rhombohedral TaNb$_{3}$C$_{3}$ (R3m, No. 160); r2SCAN+SOC; E$_{form}$: -0.67 eV per atom
AlTaO4 (C2/m); PBEsol (remark: without LO-TO splitting); top zone-centre optical mode: 938 cm^-1
trigonal KNaCu$_{2}$Se$_{2}$ (P-3m1, No. 164), (0001) biaxial strain, ε$_{∥}$ = -3%, ε$_{⊥}$ = 0; r2SCANh; calculated direct band gap: 1.310 eV
trigonal Hf$_{3}$TiC$_{2}$Ge$_{2}$ (P3m1, No. 156); r2SCAN+SOC; E$_{form}$: -0.90 eV per atom
monoclinic SnFe$_{2}$I$_{6}$ (C2/m, No. 12); r2SCAN+rVV10; average volume per atom: 35.0 Å³/atom
tetragonal Li$_{2}$HgSiSe$_{4}$ (I-4, No. 82); OFR2 (remark: doubtful); directionally averaged hole effective mass (harmonic mean): 0.561 m0
In2HfN3 (P-3m1); HSE06; DOS within ~0.2 eV of E$_{F}$: 0.210 states/eV per atom; Voigt–Reuss–Hill shear modulus: 98.75 GPa; Young's modulus (Voigt–Reuss–Hill average): 247.3 GPa; second-order elastic constant C$_{11}$: 331.8 GPa; second-order elastic constant C$_{12}$: 105.8 GPa; second-order elastic constant C$_{13}$: 73.79 GPa
trigonal In$_{4}$PAs$_{3}$ (P3m1, No. 156); r2SCAN (remark: doubtful); κ$_{L}$,c(300 K): 24.55 W/mK
orthorhombic Ti$_{2}$W$_{2}$Co$_{2}$CuPt (Fmmm, No. 69); rev-vdW-DF2; average volume per atom: 13.7 Å³/atom
cubic MgYAuAg (F-43m, No. 216); rSCAN (remark: doubtful: it includes the strain energy of another functional's geometry); E$_{form}$: -0.58 eV per atom
Nb3Au (P4/mmm); r2SCAN; DOS within ~0.2 eV of E$_{F}$: 0.894 states/eV per atom; Fermi velocity averaged over the Fermi surface: 3.907 10⁵ m/s; intraband plasma frequency ω$_{p}$ (isotropic average): 5.205 eV; bare in-plane plasma frequency ω$_{p}$,ab: 4.980 eV; unscreened plasma frequency along c: 5.630 eV; direction-averaged ρλ: 8.881 10⁻¹⁶ Ω m²
tetragonal Ti$_{2}$AuH$_{2}$ (I4/mmm, No. 139); r2SCAN; calculated density: 8.944 g/cm^3; mean nearest-neighbour (NN) spacing: 2.092 Å; lattice parameter a: 2.963 Å; c: 12.47 Å; average Au-site bond length (8 nearest neighbors): 2.842 Å
rhombohedral Mg$_{3}$Cu$_{4}$S$_{5}$Se$_{2}$ (R3m, No. 160); MACE-MPA-0 (machine-learned potential); bulk modulus B$_{0}$: 56 GPa
Mn3AuN (P-4m2); HSE12s; total magnetic moment per atom: 0.00 μB per atom
trigonal SrSbAs (P3m1, No. 156), lattice parameters set to BaSbAs values; r2SCAN+D3(BJ); DOS within ~0.2 eV of E$_{F}$: 0.249 states/eV per atom
Zr4PtAg (P4/mmm); EAM (force field); bulk modulus B$_{0}$: 119 GPa
In6P4SbAs (Cm), -1.5% biaxial strain in the (010) plane; r2SCAN; calculated direct band gap: 0.307 eV
tetragonal LaFeGa$_{5}$ (P4/mmm, No. 123); r2SCAN (remark: not the ground state; doubtful); lowest zone-centre optic mode frequency (negative when imaginary): 30.35 cm^-1
Cd4Mg2Se5Te (Cm); r2SCAN-L; calculated VBM–CBM gap: 1.34 eV
monoclinic IrIn$_{2}$ (C2/m, No. 12), +3% (001) biaxial strain; r2SCAN; lowest zone-centre optic mode frequency (negative when imaginary): 86.32 cm^-1
beta-MoSi2 (P6222), +5.4% shear strain between [1-100] and [0001]; r2SCAN+D3(BJ); strain energy: 19.28 meV atom⁻¹; σ$_{shear}$: 8.712 GPa
HfZrAu2Al2 (Amm2); HSE06; calculated VBM–CBM gap: 0.00 eV
orthorhombic Hf$_{2}$N$_{2}$S (Immm, No. 71); r2SCAN; average volume per atom: 16.4 Å³/atom
cubic Rh$_{2}$ZnAl (Fm-3m, No. 225), under uniaxial strain of +1% in the [001] direction; LDA; average volume per atom: 12.9 Å³/atom